crystal	system	theory	remark	result
F-terminated Si0.5Ge0.5(100)-(2×1) surface with one F per dimer atom	etch step (*Ge)GeF3 + H(g) → *Ge• + GeHF3(g) (H• breaking the last Ge-Ge back bond; once the site has reacted with 2 F2), A = 1.22 nm² per surface cell	r²SCAN+rVV10	one random arrangement of the alloy	ΔE_ZPE for the reaction, from isolated reactants to isolated products 0.18 eV
otherwise bare Si(001)-(2×1)	reaction SnH2* → SnH* + H* (decomposition of an adsorbed fragment; the group's H moves to a surface Si atom that is bonded to its site) bridging neighbouring atoms of two dimers in one row (Si and Si), lateral cell area of 2.36 nm²	r²SCAN+rVV10	a state with two lone dangling bonds may have a lower, spin-polarized form	zero-point correction to ΔE_rxn 0.02 eV